DFT results

Task: estimate the DFT (r2SCAN) result for tetragonal WRh8 (I4/mmm, tetragonal).
Answer: shear modulus 162 GPa, Young's modulus of elasticity 408 GPa, Poisson ratio (ν) 0.26, crystallographic density Dx 13.4 g cm⁻³, B 288 GPa and elastic anisotropy index Aᵁ 0.38

Task: estimate the r2SCAN+rVV10 result for triclinic In2(C2O4)(SeO3)2·4H2O (P-1, triclinic).
Answer: shear modulus 13.8 GPa, Young's modulus of elasticity 35.4 GPa, Poisson ratio (ν) 0.29, crystallographic density Dx 3.63 g cm⁻³, B 16.8 GPa and elastic anisotropy index Aᵁ 5.9

Q: What does DFT (r2SCAN) give for monoclinic Zr8Fe2Pd (C2/m, monoclinic)?
A: The shear modulus is 36.7 GPa, the Young's modulus of elasticity is 98.4 GPa, the Poisson ratio (ν) is 0.34, the crystallographic density Dx is 7.12 g cm⁻³, the B is 104 GPa and the elastic anisotropy index Aᵁ is 0.30.

Task: estimate the DFT (r2SCAN) result for Cu2ZnSiSe4 (Pmn21).
Answer: shear modulus 31.4 GPa, Young's modulus of elasticity 81.9 GPa, Poisson ratio (ν) 0.31, crystallographic density Dx 5.27 g cm⁻³, B 70.5 GPa and elastic anisotropy index Aᵁ 0.26
As measured, Cu2ZnSiSe4 (Pmn21) has a density of 5.25 g/cm³.